DFT results

Cmcm FeAl6 (111)/P2_13 OsSi (110) Schottky contact by r²SCAN+rVV10 with HSE06 band edges (remark: this method failed a lab check: a barrier's change between two metals on one substrate) -> electron barrier 0.721 eV, hole barrier 0.0731 eV
P6_3/mmc ZrNi3 (10-10) grown on Fm-3m GeTe (100) by r²SCAN+rVV10 -> shortest distance across 2.23 Å, interface dipole -0.474 eV
P-3m1 SnS2 (0001) grown on P-3m1 CaMg2Bi2 (0001) by r²SCAN+rVV10 with HSE06 band edges -> valence offset (film less substrate) -2.68 eV, conduction offset (film less substrate) -0.966 eV
Pa-3 MgSe2(100) on Fm-3m MgO(100) by r²SCAN+rVV10 -> work of separation 0.398 J/m², shortest distance across 2.83 Å, interface dipole 0.110 eV
P6_3/mmc Pt2B (0001)/I4/mcm CsN3 (100) Schottky contact by r²SCAN+rVV10 with HSE06 band edges (remark: this method failed a lab check: a barrier's change between two metals on one substrate) -> electron barrier 2.31 eV, hole barrier 3.09 eV
P3_121 Te (10-10) grown on R-3m RbTbS2 (10-14) by r²SCAN+rVV10 -> work of separation 0.356 J/m², shortest distance across 2.83 Å, interface dipole 0.688 eV
Cmce BaSiN2 (010) grown on C2/c Ta2O5 (100) by r²SCAN+rVV10 with HSE06 band edges -> valence offset (film less substrate) 4.21 eV, conduction offset (film less substrate) 3.66 eV
F-43m GaN (110) grown on P6_3/mmc LiO (11-20) by r²SCAN+rVV10 with HSE06 band edges -> valence offset (film less substrate) 1.73 eV, conduction offset (film less substrate) 0.371 eV
Cc BiScO3 (010) grown on Fd-3m Ge (110) by r²SCAN+rVV10 with HSE06 band edges -> valence offset (film less substrate) -3.07 eV, conduction offset (film less substrate) -0.156 eV
C2/c Ta6S (10-1) grown on P4/nmm Ba2OTe (001) by r²SCAN+rVV10 (remark: this method failed a lab check: work of separation) -> work of separation 0.909 J/m²
P6_3/mmc Na3Sb (0001) grown on C2/c Y2SiO5 (11-1), coincidence cell 2 by r²SCAN+rVV10 -> work of separation 0.953 J/m², shortest distance across 2.20 Å, interface dipole 0.298 eV
F-43m YNiSb (100) grown on Pm-3m BaSnO3 (100) by r²SCAN+rVV10 with HSE06 band edges -> valence offset (film less substrate) 3.41 eV, conduction offset (film less substrate) 1.23 eV
P-3m1 MgO2H2 (0001) grown on Pnma Sr2Ge (100) by r²SCAN+rVV10 -> work of separation 0.898 J/m², shortest distance across 2.44 Å, interface dipole -2.20 eV
cubic Sn2Sc6O (space group No. 225) by r²SCAN -> shear modulus 46 GPa, Young's modulus 117 GPa
Immm Ti3B4 (001)/Fm-3m NaF (100) Schottky contact by r²SCAN+rVV10 with HSE06 band edges (remark: this method failed a lab check: a barrier's change between two metals on one substrate) -> electron barrier 1.07 eV, hole barrier 7.76 eV
R-3m Tl2O (0001) grown on P6_3/mmc MoTe2 (0001) by r²SCAN+rVV10 with HSE06 band edges -> valence offset (film less substrate) -0.107 eV, conduction offset (film less substrate) -0.352 eV
Pt (111)/BeO (11−20) interface by r²SCAN+rVV10 with HSE06 band edges -> electron barrier 5.82 eV
tetragonal ordered Mg0.5Hg0.5SnP2 (space group No. 82) by an estimate of the branch point (r²SCAN) -> height of the branch point above the valence-band top 0.42 eV
P-3m1 Hf2N2S (0001) grown on Fd-3m Ge (111) by r²SCAN+rVV10 with HSE06 band edges -> valence offset (film less substrate) -1.47 eV, conduction offset (film less substrate) -0.392 eV
I-42d CuGaTe2 (110) grown on F-43m BAs (110) by r²SCAN+rVV10 -> work of separation 0.859 J/m², shortest distance across 1.98 Å, interface dipole -0.783 eV
P63mc CdSe(10-10) on Fm-3m Rb2TeCl6(111) by r²SCAN+rVV10 -> work of separation 0.226 J/m², shortest distance across 2.85 Å, interface dipole 0.987 eV
C2/m Ni3Sn4 (100) grown on Pnma Ca2Sn (001) by r²SCAN+rVV10 -> shortest distance across 2.55 Å, interface dipole 1.30 eV
R-3c Ti2O3(0001) on P4bm Ba2TiSi2O8(100) by r²SCAN+rVV10 -> shortest distance across 1.95 Å, interface dipole 0.256 eV
orthorhombic Sn2Mg3O7 (space group No. 36) by r²SCAN -> net magnetic moment 0.00 μB per atom
Pm-3m ScPd3 (100) grown on I-42d CuBS2 (110) by r²SCAN+rVV10 -> shortest distance across 2.15 Å, interface dipole -0.535 eV
Mg dissolved in Al at 450 K by r²SCAN -> free energy of segregation to grain boundaries -0.335 eV, segregation energy at the deepest site -0.421 eV, volume added per dissolved atom 5.55 Å³
F-43m ZnTe (100) grown on Fm-3m MgSe (100) by r²SCAN+rVV10 with HSE06 band edges -> valence offset (film less substrate) 1.10 eV, conduction offset (film less substrate) 0.598 eV
Cm InGa3N4 (010) [wurtzite (11-20)] grown on Cmce P (010) by r²SCAN+rVV10 with HSE06 band edges -> valence offset (film less substrate) -1.61 eV, conduction offset (film less substrate) 0.181 eV
Fd-3m Si (100) grown on P4_2/nmc ZrO2 (001), coincidence cell 2 by r²SCAN+rVV10 -> work of separation 1.22 J/m², shortest distance across 1.70 Å, interface dipole 0.530 eV
Fm-3m RbBr (110) grown on R-3c Al2O3 (01-12) by r²SCAN+rVV10 -> work of separation 0.467 J/m², shortest distance across 2.61 Å, interface dipole -1.16 eV
R-3m KDyS2 (10-14) grown on P4mm BaTiO3 (210) by r²SCAN+rVV10 -> work of separation 1.42 J/m², shortest distance across 2.26 Å, interface dipole 0.00894 eV
Fm-3m ZrO2 (110) grown on F-43m GaSb (110) by r²SCAN+rVV10 -> work of separation 0.896 J/m², shortest distance across 1.85 Å, interface dipole -1.72 eV